crystal; symmetry; functional; result
Ag₅S; Cmmm; r²SCAN; "free-carrier plasma energy without interband screening 4.84 eV; lowest unscreened intraband plasma energy over electric-field directions 4.29 eV; lowest plasmon energy 11.02 eV; opaque-surface solar absorptance α_sol 47 %; luminous transmittance of a 10 nm thick film 29 %; hyperbolic bandwidth 0.00 eV"
Cs₂O₆PtTl₂; C2/m; HSE; calculated bandgap energy 2.41 eV
CuRu₂Zr₃; P4/mmm; r²SCAN; "mean atoms-in-molecules (AIM) charge on Zr 1.48 e; mean atoms-in-molecules (AIM) charge on Ru -1.61 e; mean atoms-in-molecules (AIM) charge on Cu -1.20 e"
O₆SbYZr; P3̄1c; r²SCAN; cell volume per atom 13.3 Å3/atom